Computed values

rev-vdW-DF2 predicts that the band of the antisymmetric N-H stretch of weakly hydrogen-bonded NH2 bonded to Al and Hf (one mode per cell) at the reacting site after the step N-H* + Hf(NEtMe)4 → N-Hf(NEtMe)3* + HNEtMe on AlN(10-10), with one NH2 on each top Al and one H on each top N (0.9 nm² cell) (remark: the product may have lower forms) has an average interatomic distance in the bonds that stretch of 1.033 angstrom.

PBE0-D3(BJ) predicts that the gas-phase reaction AlH2(nPr) → AlH3 + propene (remark: not checked against measurements) has a ΔH(298 K) of reaction of 122.6 kJ mol⁻¹ and a ΔS(298 K, 1 bar) for the reaction of 135 J/(mol K).

RPBE-D3//r2SCAN+rVV10 predicts that TaCl5 on the hydroxylated (-111) facet of monoclinic-phase ZrO2 bearing 4.5 bridging OH nm⁻² (coverage 0.75 per nm², intact) (remark: not checked against measurements; a bond of the surface opens) has an adsorption energy (negative if bound) of -2.41 eV.

ωB97M-V//r2SCAN+rVV10 gives HfCp2Me2 adsorbed on Si0.5Ge0.5(100)-(2×1), with one H on each dimer atom (coverage 0.82 per nm², intact) (remark: not checked against measurements; one random arrangement of the alloy) an adsorption energy (negative if bound) of -0.71 eV.

PBE0-D3(BJ)/SMD//B3LYP-D4 gives the aqueous oxidation of the Si-H bond of Si(OSiH3)2(SiH3)-H (a cluster model of silicon's native oxide) by peracetic acid (3 further explicit waters, etchant at 1 mol/L, multistep oxidation) (remark: this method missed its lab check) a relative Gibbs energy of the pre-reactive complex (25 °C, separated reactants as zero) of 27.4 kJ mol⁻¹, a ΔG(separated reactants → TS1) for Si-O formation with 2 H transfers at 25 °C of 65.0 kJ mol⁻¹, a free energy ΔG of the reaction intermediate referenced to infinitely separated reactants (adduct, 25 °C) of 64.1 kJ mol⁻¹, a TS2 free energy relative to the sum of the isolated reactants (H-O forms as Si-H and O-O break with H transfer, T = 25 °C) of 85.9 kJ mol⁻¹ and a G(product complex) − G(separated reactants) at 25 °C of -432.0 kJ mol⁻¹.

DD-r2SCAN predicts that a Li substitutional on Zn (Li_{Zn}) in wurtzite ZnO (No. 186) (net spin 1 μB at charge 0 and 0 μB at charge -1) (remark: this level is far from its measurements; from an extrapolated curve; such values missed their lab check) has a reorganisation energy λ for q = 0, starting at the q = -1 equilibrium geometry of 0.87 eV and a Huang–Rhys S of the final charge state 0 after a vertical transition at the geometry of charge state -1 of 30.

GGA-PBEsol gives Ruddlesden-Popper Sr2TiO4 with 1 Sr replaced by Ca per 4 formula units (stress-free, space group Cm, the ideal Ruddlesden-Popper cell's axes a ≤ b) (remark: not checked against measurements; the cell is polar, so this may be a frozen ferroelectric's response; includes local shifts around the defects) a P_ion (formal charges) of 4.6 μC/cm².

PBEsol ΔSCF on r2SCAN+rVV10 geometries gives a surface Hf atom (bonded to 7 O, and to F of the adsorbate; 3.7 Å below the adsorbate-free surface's top heavy atom) beside intact adsorbed ClF3 on amorphous HfO2 with 6.7 OH groups/nm² (coverage 0.84 per nm²) (remark: its lab check passed, but had no case like this; one small patch, and a learned potential made the glass; its calibration, in a metal, may not carry over; at best metastable, as a reacted form is lower; less sure for a transition metal in a compound) an E_B(Hf 4f7/2) (adsorbate-free surface E_vac = 0, calibrated to one experimental line) of 20.72 eV.

LC-ωPBE-D3(BJ)/SMD//B3LYP-D4 with no outer waters predicts that the aqueous conversion of [Hf(C2H3O2)(OH)(H2O)4]²⁺ (pentagonal bipyramidal, singlet, ligand bound by 2 carboxyl O) to [Hf(C2H3O2)(OH)(H2O)5]²⁺ (pentagonal bipyramidal, singlet, ligand bound by 1 carboxyl O) (balanced by liquid water; ligand, in any protonation state: acetate) (remark: not checked against measurements) has a standard Gibbs free energy change at 25 °C of 18.4 kJ mol⁻¹.

rev-vdW-DF2//r2SCAN+rVV10 predicts that the reaction O-Hf(C5H5)(NMe2)2* + H2O → O-Hf(C5H5)(NMe2)(OH)* + HNMe2 (co-reactant's ligand exchange; following O-H* + HfCp(NMe2)3 → O-Hf(C5H5)(NMe2)2* + HNMe2; the grafted Hf is bonded to one O of the surface) on α-cristobalite SiO2(101) with single silanols (one OH per surface Si) at 4.9 per nm² (1.63 nm² cell) (remark: not checked against measurements) has an adsorption energy prior to reaction, negative for binding of -0.72 eV, an E(separated products) − E(separated reactants) of -0.61 eV, a reaction energy ΔE, separated reactants → adsorbed products (before desorption) of -0.85 eV and a ΔE_des of the gaseous product of 0.25 eV.

r2SCAN+rVV10 gives the reaction Y-O + H2O → Y-OH + H-O of one molecule with one Y-O bond in amorphous Y2Si2O7 (at one 2.32 Å bond picked for a low transition state, with the attacked Y bonded to 8 O, and the leaving O to 1 Si and 2 Y at angles of 100° and 163° to the bond, in the product) (remark: a learned potential made the glass; other bonds change too; the attacked bond doesn't fully break) a Bader atomic charge Q of the attacked yttrium centre of 2.32 e, a q_Bader(leaving O) of -1.46 e, a partial charge (Bader) on the molecule's O of -1.36 e and a q_Bader(transferred H) of 0.63 e.

transition-state theory on HSE06-D3(BJ)//r2SCAN+rVV10 predicts that the reaction [C4H9O3P]H* + MoCl5 → [C4H9O3P]MoCl4* + HCl at a full inhibitor layer of butylphosphonic acid (bound by BuPO3H2 + H* → PC4H10O3* + H2; 5.1 per nm²) on silicon (100) surface, 2×1 dimer reconstruction, with one hydrogen atom on each dimer atom (1.18 nm² cell, gas at 10 Pa) (remark: not checked against measurements; from a constrained structure, not a true saddle; its electronic state is in doubt; the true top may be higher; with estimated vibrations) has an Arrhenius activation energy for reaction from the adsorbed state (400 °C) of 2.20 eV, a log k (base 10, k in s⁻¹) for the surface reaction from the adsorbed state at 400 °C of -3.8 and a log10 of the reactive uptake coefficient at 400 °C of -16.3.

TASK gives a stack of pseudomorphic Si0.5Ge0.5 on Si(001) (interface 1) (remark: the same calculation in HSE06 missed its lab check) a valence band offset (VBM of Si0.5Ge0.5 less that of Si) of 0.49 eV.

harmonic transition-state theory on RPBE//rev-vdW-DF2 gives the reaction HCl* → Cl* + H* on Al-terminated θ-CuAl2(001) precovered with 5.5 Cl per nm² (1.46 nm² cell) a log10 of the reverse rate constant in s⁻¹ at 300 °C, per site at unit coverages of 3.9.

RPBE//rev-vdW-DF2 predicts that the CH3C(CH)CHC(CH)CH3* + O* → CH3C(C)CHC(CH)CH3* + OH* step on the (10-15) surface of Ru (remark: not checked against measurements) has an energy change of the surface reaction, each species adsorbed on its own of 0.05 eV.

LAK with a full core hole on r2SCAN geometries predicts that an O atom (neighbours Ga at 1.84 Å (which has 5 O), Ga at 1.93 Å (6 O), Ga at 2.12 Å (5 O), Ga at 2.15 Å (5 O)) in amorphous Ga2O3 (defect-free, quenched sample 1, 1 eV broadening, energy scale calibrated to ZnO's measured peak) (remark: not checked against measurements; a learned potential made the glass) has a σ_peak (O K-edge absorption, 1st of 4 peaks) of 1.19 Mb, an O K-edge XANES peak height (absolute cross section, 2nd of 4 peaks) of 0.84 Mb, a σ_abs at the 3rd of 4 O K-edge peaks of 0.80 Mb and a cross section at the 4th of 4 maxima in the O K-edge XANES of 0.57 Mb.

r2SCAN+rVV10 gives bis(ethylcyclopentadienyl)ruthenium adsorbed on TiN(111) covered by a complete O layer continuing the N sublattice, with H on one third of the O atoms (0.93 nm² cell) (remark: crowded by its periodic images) a shortest ruthenium–hydrogen distance, from the molecule to the surface of 2.65 angstrom and a net Bader charge on the adsorbed molecule of 0.04 e.

scalar-relativistic Hartree-Fock predicts that an isolated pair of neutral F and Cs atoms (lowest electronic state found, classical scattering by the repulsive part of the potential, by centre-of-mass energy) (remark: not checked against measurements) has a σ_m at 100 eV of 3.33 Å², a σ_m at 300 eV of 2.06 Å², a σ_m at 1000 eV of 1.01 Å² and a σ_m at 3000 eV of 0.465 Å².

r2SCAN meta-GGA predicts that a single Si vacancy at the mixed Hf/Si-terminated Hf2Si(101) surface (CuAl2 type) (ideal cut, lowest-energy termination) (remark: this method missed its lab check on pure metals' adatoms; uses lower magnetic states in which it wasn't relaxed; this ideal face wouldn't be stable in equilibrium) has a migration energy barrier in the [-1-11] direction of 2.31 eV, a diffusion activation energy parallel to [-1-11], including the defect formation energy, for the stoichiometric crystal at 300 °C of 3.89 eV, an E_m (⊥ [-1-11]) of 2.95 eV and a diffusion activation energy Q = E_f + E_m across [-1-11], stoichiometric crystal at 300 °C of 4.52 eV.

rev-vdW-DF2//r2SCAN+rVV10 gives the reaction O-GaMe2* + H2O → O-GaMe(OH)* + CH4 (co-reactant's ligand exchange; following O-H* + GaMe3 → O-GaMe2* + CH4; the grafted Ga is bonded to one O and one OH of the surface) on bixbyite-structure In2O3(111) surface hydroxylated with 3.4 bridge-bonded OH per nm² (1.78 nm² cell) (remark: r2SCAN+rVV10 missed its lab check on barriers; the barrier may be largely the molecule's release from another site) an activation energy with respect to the adsorbed reactant of 1.21 eV, a transition-state energy relative to the separated reactants of 0.27 eV, a barrier for the back reaction out of an intermediate of 0.92 eV and a maximum uphill energy along the full pathway through desorption, from any state to any later one of 1.28 eV.

HSE06 hybrid DFT predicts that Y4Co3Ga16 (P4/mmm) (r2SCAN structure) has an a-axis ρ₀λ figure of merit in the constant-mean-free-path approximation of 29.7 ×10⁻¹⁶ Ω m², a c-axis ρ₀λ figure of merit in the constant-mean-free-path approximation of 105 ×10⁻¹⁶ Ω m² and a resistivity × mean free path (constant MFP, based on direction-averaged conductivity) of 39.0 ×10⁻¹⁶ Ω m².

r2SCAN meta-GGA gives an O atom (bonded to 3 In; 2.88 Å from the defect) at an O vacancy holding one H (charge +1; as H on metal; the missing O was bonded to 3 In; nearest metals In at 2.0 Å, In at 2.2 Å, In at 2.2 Å, Ga at 3.0 Å and Zn at 3.1 Å) in amorphous multicomponent oxide with In, Ga and Zn cations in a mole ratio of 4:2:3 (remark: such values missed their lab check; a learned potential made the glass) a C_Q (e²qQ/h) of ¹⁷O of 5.49 MHz and an EFG asymmetry parameter η of 0.29.

ωB97M-V//ωB97X-D3(BJ) gives the gas-phase dissociative electron attachment e⁻ + BCl3(PMe3) → BCl2(PMe3)⁻ + Cl (remark: not checked against measurements) an E_th (thermochemical, 0 K) of 4.52 eV.

r2SCAN meta-GGA gives an O atom (bonded to 2 Ga and 1 Zn; to 2 Ga and 2 Zn without the defect; 3.68 Å from the defect) at an O vacancy holding one H (charge +1; as H on metal; the missing O was bonded to 1 In and 2 Zn; nearest metals Zn at 1.8 Å, In at 2.0 Å, Zn at 2.8 Å, Zn at 2.9 Å and Zn at 3.0 Å) in amorphous In-Ga-Zn oxide (In:Ga:Zn = 1:1:2) (remark: such values missed their lab check; a learned potential made the glass) a C_Q (e²qQ/h) of ¹⁷O of 6.26 MHz and an EFG asymmetry parameter η of 0.28.